DFT results

1. (101) L10 VRh surface: r2SCAN meta-GGA vacuum work function 4.74 eV